When a neutral Ga vacancy (site 5 of 5) in InGa5Sb6 in P3m1 (36-atom cell) is calculated with BLYP (remark: doubtful: the moment doesn't fit the electron count, so bands are partly filled on this k-mesh), the net μ_spin per cell is 0.557 Bohr magnetons and the largest local magnetic moment (spin contribution) is 0.052 Bohr magnetons.
We ran PBEsol on Na substituting for Mg in orthorhombic MgSiN2 in Pna21 (1 in 8) (remark: doubtful: the moment doesn't fit the electron count, so bands are partly filled on this k-mesh) and found that its net μ_spin per cell is 0.572 Bohr magnetons and its largest local magnetic moment (spin contribution) is 0.124 Bohr magnetons.
We ran MS1 on Ge substituting for P (site 1 of 6) in In4Ga3P6As in R3m (1 in 18) (remark: doubtful: the moment doesn't fit the electron count, so bands are partly filled on this k-mesh) and found that its net μ_spin per cell is 0.555 Bohr magnetons and its largest local magnetic moment (spin contribution) is 0.063 Bohr magnetons.
When a neutral Ac vacancy in AcOCl in P4/nmm (24-atom cell) is calculated with mBJ, the net μ_spin per cell is 3 Bohr magnetons and the largest local magnetic moment (spin contribution) is 0.633 Bohr magnetons.
When N substituting for O (6-fold site) in Na6S2O9 in I4/mmm (1 in 18) is calculated with r2SCAN, the net μ_spin per cell is 1 Bohr magnetons and the largest local magnetic moment (spin contribution) is 0.615 Bohr magnetons.
We ran TASK on a neutral In vacancy (site 4 of 4) in In4GaAl3N8 in Pm (32-atom cell) and found that its net μ_spin per cell is 3 Bohr magnetons and its largest local magnetic moment (spin contribution) is 0.566 Bohr magnetons.
When Bi_Hf (site 2 of 2) in Ba4Hf3S10 in I4/mmm, #139 (1 in 6) is calculated with TASK, the net μ_spin per cell is 0.928 Bohr magnetons and the largest local magnetic moment (spin contribution) is 0.063 Bohr magnetons.
We ran optB86b-vdW+U+SOC on Mn_Ag in LaAgO in P4/nmm, #129 (1 in 8) (remark: doubtful: the moment doesn't fit the electron count, so bands are partly filled on this k-mesh) and found that its net μ_spin per cell is 5.152 Bohr magnetons, its largest local magnetic moment (spin contribution) is 4.575 Bohr magnetons and its maximum absolute m_orb over all atomic sites is 0.001 Bohr magnetons.
When Sb_Si in CaAl2SiO6 in Cc, #9 (1 in 4) is calculated with r2SCAN, the net μ_spin per cell is 1 Bohr magnetons and the largest local magnetic moment (spin contribution) is 0.227 Bohr magnetons.
When Sb substituting for Se in K2HgSeTe in P21/m (1 in 6) is calculated with AK13, the net μ_spin per cell is 1 Bohr magnetons and the largest local magnetic moment (spin contribution) is 0.359 Bohr magnetons.
When Co_Ir in IrRh in R-3m, #166 (1 in 16) is calculated with PBEsol (remark: doubtful), the net μ_spin per cell is 1.896 Bohr magnetons.
We ran PBEsol on neutral V_P (site 6 of 6) in In3GaAl2P6 in Pm, #6 (24-atom cell) (remark: doubtful: two programs disagree under PBEsol) and found that its net μ_spin per cell is 0.395 Bohr magnetons.
We ran r²SCAN+rVV10 on Ta substituting for Zr in ZrSiO4 in I41/amd (1 in 8) and found that its net μ_spin per cell is 1 Bohr magnetons and its largest local magnetic moment (spin contribution) is 0.749 Bohr magnetons.
We ran r²SCAN+rVV10 on neutral Co_Li in Na2LiCoH6 in P-3m1, #164 (60-atom cell) and found that its net μ_spin per cell is 2 Bohr magnetons and its largest local magnetic moment (spin contribution) is 1.592 Bohr magnetons.
When Sb_Se in MgPb2S2Se in I4/mmm, #139 (1 in 5) is calculated with HSE06 (remark: doubtful), the net μ_spin per cell is 1 Bohr magnetons.
We ran PBEsol on In_Ir in IrNi7 in Fm-3m, #225 (1 in 4) (remark: doubtful) and found that its net μ_spin per cell is 18.56 Bohr magnetons.
When neutral V_P in LaPSe in Pnma, #62 (24-atom cell) is calculated with MS1, the net μ_spin per cell is 0.999 Bohr magnetons and the largest local magnetic moment (spin contribution) is 0.117 Bohr magnetons.
We ran HISS on Nb substituting for V in alpha-Sr2VO4 in I4/mmm (1 in 5) and found that its net μ_spin per cell is 5 Bohr magnetons and its largest local magnetic moment (spin contribution) is 1.041 Bohr magnetons.
When Ti_Sc in ScCuZrSe4 in Imma, #74 (1 in 4) is calculated with HSEsol (remark: doubtful), the net μ_spin per cell is 0.500 Bohr magnetons and the largest local magnetic moment (spin contribution) is 0.215 Bohr magnetons.
When Ag_Pd in RaPdO3 in P63mc, #186 (1 in 6) is calculated with HSE06, the net μ_spin per cell is 1 Bohr magnetons and the largest local magnetic moment (spin contribution) is 0.250 Bohr magnetons.
When Nb_Ti in ordered Hf0.8Ti0.2S2 in P-3m1, #164 (1 in 4) is calculated with r²SCAN+D3(BJ) (remark: doubtful), the net μ_spin per cell is 1 Bohr magnetons and the largest local magnetic moment (spin contribution) is 0.419 Bohr magnetons.
When neutral Ti_In in Y3In3TiS8 in R-3m, #166 (30-atom cell) is calculated with r2SCAN, the net μ_spin per cell is 3 Bohr magnetons and the largest local magnetic moment (spin contribution) is 1.707 Bohr magnetons.
When In_Ge in SrSnGeO5 in C2/c, #15 (1 in 4) is calculated with r2SCAN, the net μ_spin per cell is 1 Bohr magnetons and the largest local magnetic moment (spin contribution) is 0.251 Bohr magnetons.
When neutral V_P (site 1 of 3) in Al4B3P3As4 in R3m, #160 (56-atom cell) is calculated with HSE06 (remark: doubtful), the net μ_spin per cell is 0.500 Bohr magnetons and the largest local magnetic moment (spin contribution) is 0.046 Bohr magnetons.
We ran EV93 on neutral V_Y in Y3CuSiSe7 in P63, #173 (24-atom cell) (remark: doubtful: the moment doesn't fit the electron count, so bands are partly filled on this k-mesh) and found that its net μ_spin per cell is 0.749 Bohr magnetons and its largest local magnetic moment (spin contribution) is 0.223 Bohr magnetons.
We ran LDA on neutral Sc_i in Sc2Ga2GeO8 in C2/m, #12 (26-atom cell) (remark: doubtful: the moment doesn't fit the electron count, so bands are partly filled on this k-mesh) and found that its net μ_spin per cell is 0.893 Bohr magnetons and its largest local magnetic moment (spin contribution) is 0.264 Bohr magnetons.
We ran rVV10 on Cl substituting for S (site 2 of 4) in MnSb2S4 in P-1 (1 in 16) (remark: not the ground state; doubtful: the moment doesn't fit the electron count, so bands are partly filled on this k-mesh) and found that its net μ_spin per cell is 19.62 Bohr magnetons and its largest local magnetic moment (spin contribution) is 4.250 Bohr magnetons.
When Co_Al (site 2 of 2) in Sc3In3Al2N8 in P3m1, #156 (1 in 4) is calculated with r²SCAN+rVV10, the net μ_spin per cell is 4 Bohr magnetons and the largest local magnetic moment (spin contribution) is 2.689 Bohr magnetons.
When Sb_Te (4-fold site) in Cs2Te3 in Immm, #71 (1 in 21) is calculated with PBEsol, the net μ_spin per cell is 1 Bohr magnetons and the largest local magnetic moment (spin contribution) is 0.309 Bohr magnetons.
We ran LDA on Al_Si (site 1 of 4) in TiSi2C3 in Cm, #8 (1 in 16) and found that its net μ_spin per cell is 1 Bohr magnetons and its largest local magnetic moment (spin contribution) is 0.244 Bohr magnetons.
We ran r²SCAN+D3(BJ) on neutral S_Ag in NaAgGa2S4 in I-4, #82 (32-atom cell) and found that its net μ_spin per cell is 1 Bohr magnetons and its largest local magnetic moment (spin contribution) is 0.397 Bohr magnetons.
When Zn_Cu in CuAlCl4 in I-4, #82 (20% Zn) is calculated with r2SCAN, the net μ_spin per cell is 1 Bohr magnetons and the largest local magnetic moment (spin contribution) is 0.444 Bohr magnetons.